ScIn2GaN4 [Cmmm] by DFT-PBE -> cell volume per atom 12.0 A^3/atom
tetragonal HfO$_6$RuSr$_2$ [P4/mmm], at 8 GPa by DFT-PBE -> cell volume per atom 12.8 A^3/atom
GaTe [R3m] by MS2 (remark: doubtful: the gap is so narrow that the bands may be inverted) -> average electron effective mass 0.23 m_e
hexagonal Hf$_9$SW$_4$ [P6$_3$/mmc], +2% biaxial strain in the (0001) plane, other dimensions held by DFT-PBEsol (remark: doubtful) -> E$_{strain}$ 14.52 meV/atom
orthorhombic CoFe$_2$Pt [Cmmm] by DFT (LDA) -> magnetization M 1.77 Bohr magnetons per atom
rhombohedral Ba$_3$NaO$_6$V [R-3c] by PBE+U -> lattice parameter a 10.13 Å, cell length c 11.91 Å
orthorhombic ordered Cd$_{0.8}$Zn$_{0.2}$Se [Imm2] by Stillinger-Weber (force field) -> min. optical phonon freq. at Γ (imag. as negative) 60.42 cm-1
cubic AsGePd [F-43m] by MACE-MPA-0 (machine-learned potential) (remark: without LO-TO splitting) -> highest optical phonon frequency at Γ 128 cm-1